Computed values

At the hybrid DFT (HSE06) level, Ti₅Al₂C₃ MAX phase (+1% uniaxial strain parallel to [112̄0]) shows a theoretical band gap Eg of 0.0 eV. According to sX-LDA, SnGeO4 (Cmmm) has a theoretical lowest direct band-gap energy E_dir of 2.821 eV. According to PBEsol+SOC, trigonal MgDy₂S₃ (P3̄m1) has a density of electronic states g(E) within roughly 0.2 eV on either side of the Fermi level of 1.901 states/eV per atom, a largest local magnetic moment (spin contribution) of 4.372 μ_B and a maximum absolute local orbital moment of 3.081 μ_B. At the PBEsol+SOC level, orthorhombic Hf₂CoAl₃ (Cmmm) (at the lattice parameters of Ti₂CoAl₃) shows a density of electronic states g(E) within roughly 0.2 eV on either side of the Fermi level of 0.719 states/eV per atom. According to PBEsol+D3, O (P41212) (at 4 GPa) has a theoretical band gap Eg of 0.0 eV. At the hybrid DFT (HSE06) level, monoclinic Ga₂Al₈P₄Sb₅As (C2) shows a lattice constant a of 5.826 Å, a unit-cell parameter b of 29.24 Å, a c-axis lattice parameter of 5.826 Å, a ρ of 3.892 g/cc, a mean nearest-neighbor separation of 2.480 Å and a lattice parameter β (conventional cell) of 90.04 °. According to DFT (r2SCAN), tetragonal ordered CoAl₀.₇₅Ga₀.₂₅ (P4/mmm) (10 GPa) has an average volume per atom of 11 Å³ per atom. At the DFT (PBEsol) level, orthorhombic HfZr₂N (Immm) (remark: without LO-TO splitting) shows a highest phonon wavenumber at q = 0 (without LO–TO splitting) of 574 cm-1. At the HSE12s level, trigonal NiAg₂CuIn₂ (P3m1) shows a density of electronic states g(E) within roughly 0.2 eV on either side of the Fermi level of 0.252 states/eV per atom. According to DFT (PBEsol), tetragonal Ag₂AlGaSe₄ (I4̄) has a polycrystalline transverse sound velocity of 1.849 km/s and a Debye temperature from elastic wave velocities of 214.4 K. According to rSCAN, tetragonal Ag₄CuAl₅ (P4/mmm) has a density of electronic states g(E) within roughly 0.2 eV on either side of the Fermi level of 0.351 states/eV per atom. At the PET-OMat-S (machine-learned potential) level, tetragonal TiV₂CN₂ (I4/mmm) shows a bulk modulus K of 277 GPa.